First-principles data

moskvinite-(Y) (KNa₂YSi₆O₁₅), T = 300 K | r2SCAN | median mean free path of heat-carrying phonons: 13 nm | median τ_ph (heat carriers): 4.1 ps
Ta₂CrCo₃ (R3̄m) | r2SCAN | single-crystal elastic constant C44: 89.2 GPa | single-crystal elastic constant C14: 21.1 GPa
Ba2Ti4O9F2 (C2/m), La on Ba's site, in the growth that favours it most | r²SCAN with HSE06 band edges (remark: further charges may be stable) | E_form at the VBM (q = +1): -3.38 eV
Sr6NiIr (C2/m) | r²SCAN+rVV10 | V_zz at the Ir nucleus: 0.85 ×10²¹ V/m² | EFG asymmetry parameter η at the Ir site: 0.02
YAuO2 (R-3m) | r2SCAN | V_zz at the Au nucleus: -36.9 ×10²¹ V/m² | EFG asymmetry parameter η at the Au site: 0.00 | magnitude of the Au quadrupole coupling constant: 489 MHz | position of the highest-frequency peak in the gold NQR spectrum: 244 MHz
ScIr₂Si₂ (I4/mmm) | r2SCAN | V_zz at the Ir nucleus: 2.14 ×10²¹ V/m² | EFG asymmetry parameter η at the Ir site: 0.00
Ca3Ge2P4 (P21/c) | HSE06 with spin–orbit coupling | carrier concentration n = p in the undoped material at 600 K: 1.1e+14 per cm³
Mo₃Co₃C (Fd3̄m) | r2SCAN | rms vibrational amplitude of molybdenum along a single axis at T = 0 K: 0.037 Å | rms vibrational amplitude of cobalt along a single axis at T = 0 K: 0.040 Å | rms vibrational amplitude of carbon along a single axis at T = 0 K: 0.053 Å
Ba₃Sr₂Si₂N₆ (C2/c), n-type carriers | r²SCAN with spin–orbit coupling | Seebeck coefficient α for a doping density of 1e+21/cm³ at room temperature: -23 μV/K
glassy gallium-antimony-tellurium (19 at.% Ga, 34 at.% Sb and 47 at.% Te) | r²SCAN with HSE06's shift (remark: a learned potential made the glass; this method failed a lab check: Tauc gap, between like materials) | theoretical E_Tauc: 0.667 eV
Sc₆PtSn₂ (P6̄2m) | r2SCAN | stiffness constant D in the magnon dispersion E = Dq²: 812 meV Å² | exchange constant A: 5.6 pJ/m
Mg₅SeS₄ (I4/mmm), mobile holes (h⁺) | HSE06 with spin–orbit coupling | maximum S²σ/τ at room temperature for abs(S) ≥ 100 μV/K: 12 ×10¹⁰ W/(m K² s)
Zr3Pd2PtZn3 (P-62m) | r2SCAN | V_zz at the Pt nucleus: 13.2 ×10²¹ V/m² | EFG asymmetry parameter η at the Pt site: 0.00
AuTaS₂ (P6₃/mmc), 197Au Mössbauer effect | r2SCAN | quadrupolar splitting for Au: -4.11 mm/s | V_zz at the Au nucleus: -38.7 ×10²¹ V/m² | EFG asymmetry parameter η at the Au site: 0.00
Hf2Fe7 (C2/m) | r2SCAN | Young's modulus: 186 GPa | universal anisotropy index A^U: 0.60
langasite-type Ca₃Al₃NbSi₂O₁₄, W_Nb | r²SCAN with HSE06 band edges | emission FWHM at room temperature for hole capture in charge state 0: 0.75 eV
Mg₃TeO₆ (R3̄), C_O, 18f position, fractional coordinates 0.03, 0.2, 0.4, synthesis conditions most favouring the defect | r²SCAN with HSE06 band edges (remark: further charges may be stable) | E_form at the VBM (q = +3): 0.05 eV
CaIrIn₄ (Pmma), n-type carriers | HSE06 with spin–orbit coupling | Seebeck coefficient α for a doping density of 1e+18/cm³ at room temperature: 2 μV/K | Seebeck coefficient α for a doping density of 1e+19/cm³ at room temperature: 2 μV/K | Seebeck coefficient α for a doping density of 1e+20/cm³ at room temperature: 2 μV/K
Mn(SeO₄)₂ (C2/m), T = 300 K | r²SCAN+rVV10 | phonon frequency at which cumulative κ_lat reaches 50% of the total: 83 cm⁻¹
Cd₃SiO₅ (P4/nmm), V_O, Wyckoff site 2c, atomic coordinates 0.25, 0.25, 0.89 | r²SCAN with HSE06 band edges (remark: further charges may be stable) | charge-state transition level (2+/0) referenced to the VBM: 2.04 eV | charge-state transition level (2+/0) under the CBM: 0.48 eV
Ba₃ZnNb₂O₉ (P3̄m1), V_Nb, under the most favorable growth conditions for the defect | r²SCAN with HSE06 band edges | E_form at the VBM (q = +3): 0.43 eV | E_form at the VBM (q = +2): 1.81 eV | E_form at the VBM (q = 0): 4.02 eV | E_form at the VBM (q = -1): 5.92 eV | E_form at the VBM (q = -2): 8.39 eV | E_form at the VBM (q = -3): 10.79 eV
Fe₂Al (I4₁/amd) | r²SCAN with spin–orbit coupling | μ_orb of Al (spins ∥ c): -0.003 Bohr magnetons | orbital moment μ_L of Al for spins parallel to the a axis: -0.002 Bohr magnetons
Ta2NbCo9 (R-3m) | r²SCAN with spin–orbit coupling | μ_orb of Ta (spins ∥ c): -0.015 Bohr magnetons | orbital moment μ_L of Ta for spins parallel to the a axis: -0.012 Bohr magnetons | orbital moment μ_L of Nb for spins parallel to the a axis: -0.002 Bohr magnetons
Y2CoAu (Amm2) | r2SCAN | antiferromagnetic ordering temperature: 294 K | magnetic transition temperature (MFA): 400 K | θ_CW: 308 K | magnon bandwidth: 267 meV | max. magnon speed: 33 km s⁻¹